Simulation summary

Compound	Space group	Functional	Remark	Energy of formation [eV per atom]
Hf4NbMo	Cmmm, orthorhombic	SevenNet-0 (machine-learned potential)	doubtful: it relaxed to a cell whose proportions differ from the given one's by over 8%	0.02